Computed values

HISS run on H interstitial near the amorphous Al₂O₃/amorphous SiO₂ interface, depth of 5.1 Å in amorphous SiO₂ from interface 1, 1 O neighbor(s) in charge state +1, 1 Si neighbor(s) in charge state -1 (remark: one site in one model; its depth differs with its charge; the same calculation in HSE06 missed its lab check) finished: effective Hubbard correlation energy U of the defect at charge 0 = -2.53 eV
r2SCAN meta-GGA run on interstitial O₂ molecule in amorphous In-Ga-Zn oxide (In:Ga:Zn = 2:3:1), next to a void, where at charge 0 it settles as molecular O₂ in the triplet state, one O lacking metal bonds and the other forming a 2.21 Å bond to Zn (remark: a learned potential made the glass; not checked against measurements, and a related check on crystals missed; one site in one model) finished: effective correlation energy U = 0.59 eV
r2SCAN meta-GGA run on interstitial H in the near-interface region of the Al₂O₃/GaN(0001) system, in a-Al₂O₃, 0.6 Å from interface 1 with the Ga face (0001) of GaN, relaxed with 1 O bond(s) at charge +1 and 1 Al bond(s) at charge -1 (remark: one site in one model; its depth differs with its charge; the same calculation in HSE06 missed its lab check) finished: effective Hubbard correlation energy U of the defect at charge 0 = -3.48 eV
TASK run on an O vacancy near the interface of nitrided SiO2 on the polar faces of 4H-SiC, 3.0 Å into the amorphous SiO2 from interface 1, the Si face, (0001), of 4H-SiC against nitrided SiO2, at a site bonded to 2 Si (remark: one site in one model; a lower state of another sort isn't counted; the same calculation in HSE06 missed its lab check) finished: effective Hubbard correlation energy U of the defect at charge +1 = -0.90 eV